{"formula": "Mo(Se0.375S0.625)2", "sg": "P6_3/mmc", "case": "random alloy", "xc": "HSE06 hybrid DFT", "calculated band gap E_g [eV]": 1.46}